Computed values

Zn4GaAlO7 (space group P63/mmc) / DFT (LDA) / electron effective mass m*: 0.25 m0